Q: What does DFT-r2SCAN give for the (11-20) surface plane of hexagonal Na2AgAuTe2 (space group P-6m2, no. 187) (4.7 Å film)?
A: The calculated E_g^dir is 1.810 eV.

Task: estimate the r²SCAN+D3(BJ) result for tetragonal Cs2AgAuF6 (space group I4/mmm, no. 139).
Answer: m_h* (harmonic average over directions) 1.411 m0

Task: estimate the DFT-HSE06 result for tetragonal Zr4PtGa (space group I422, no. 97).
Answer: D(E) averaged from about 0.2 eV below to about 0.2 eV above E_F 0.822 states/eV per atom

Q: What does rMS-RPBEl give for P at the S position (P_S) in tetragonal Nb5S4 (space group I4/m, no. 87) (1 in 12) (remark: doubtful: it includes the strain energy of another functional's geometry)?
A: The energy of substitution is -0.10 eV.